Computed values

NaLiMn(CO3)(PO4) [P21] | r2SCAN+U shifted to the HSE06 gap | refractive index at 589 nm (at 19° from a): 1.61 | refractive index at 589 nm (along b): 1.76 | refractive index at 589 nm (at 19° from c): 1.83
ordered Mg0.5Zn2.5Pt [Immm] | r2SCAN | electrons per atom (filled shells, Pt 5d): 9.4 | band centre from the Fermi level (filled shells, Pt 5d): -3.68 eV | electrons per atom (filled shells, Zn 3d): 10 | band centre from the Fermi level (filled shells, Zn 3d): -7.60 eV
Co1 O9 Se3 Sr2 [P-1] | r2SCAN+U | elastic constant (C44): 27.7 GPa | elastic constant (C55): 31.9 GPa | elastic constant (C66): 25.5 GPa | elastic constant (C14): 1.6 GPa | elastic constant (C15): -1.5 GPa | elastic constant (C16): -0.6 GPa
Ca2Pd7ZnP3 [I-4m2] | r2SCAN | absorption of a small sphere in water (400 to 700 nm): 21 μm²/μm³ | absorption of a small sphere in water (700 to 1350 nm): 5.5 μm²/μm³
Ir3 La1 Mn2 [P6/mmm] | r2SCAN | resistivity times mean free path along worst axis: 18.1 ×10⁻¹⁶ Ω m² | spin polarisation of current: 6 %
Mg2Ru5GaB2 [Pmc21] | r2SCAN | electrons per atom (filled shells, Ru 4d): 7.4 | band centre from the Fermi level (filled shells, Ru 4d): -2.47 eV | electrons per atom (filled shells, Ga 4s): 1.1 | band centre from the Fermi level (filled shells, Ga 4s): -7.22 eV | electrons per atom (filled shells, Ga 4p): 2.3 | band centre from the Fermi level (filled shells, Ga 4p): -3.51 eV
Br6 Ca1 La1 Tl1 [P-31c] | r2SCAN+rVV10 | energy above hull: 67 meV/atom | cohesive energy: 3.91 eV/atom | density: 4.27 g/cm³ | formation energy with spin-orbit coupling: -1.925 eV/atom
EuGe2-type CaSi2 [P-3m1] | r2SCAN | plasma frequency: 2.98 eV | rms Fermi velocity: 6.78 ×10⁵ m/s | resistivity times mean free path: 38.9 ×10⁻¹⁶ Ω m² | lowest plasma frequency: 2.42 eV | highest plasma frequency: 3.23 eV | resistivity times mean free path along best axis: 33.0 ×10⁻¹⁶ Ω m²
K5V3O10 [P41212] | r2SCAN | formation energy: -2.50 eV per atom
Rb2RhCl4F2 [C2/m] | r2SCAN+rVV10 | mean spins with what they induce (Rh): 1 μB
Ag1 Br4 K2 [P4/mmm] | r2SCAN+rVV10 | theoretical band gap: 0.37 eV
As4 Ba3 Pt2 Zn2 [P-3m1] | r2SCAN+rVV10 | reflectance (450 nm): 31 % | reflectance (550 nm): 34 % | reflectance (633 nm): 39 % | reflectance (650 nm): 39 %
Mg6 Ni2 Sn1 [Immm] | r2SCAN | permittivity at 633 nm (ε1): -9.0 | permittivity at 633 nm (ε2): 23
C11H13NO2 [C2] | r2SCAN+rVV10 | mean Bader charge (C): 0.19 e | mean Bader charge (H): 0.13 e | mean Bader charge (O): -1.19 e | mean Bader charge (N): -1.34 e
BaSrMg10 [Pmmm] | r2SCAN | states at the Fermi level per eV per atom of its element (Ba 5d): 1.35 | states at the Fermi level per eV per atom of its element (Sr 4d): 1.07
Ga1 Mn3 Ni4 [I4/mmm] | r2SCAN | volume: 12.2 Å³ per atom